MACE-MPA-0 (machine-learned potential) run on AuNiSb (F-43m) finished: bulk elastic modulus = 98 GPa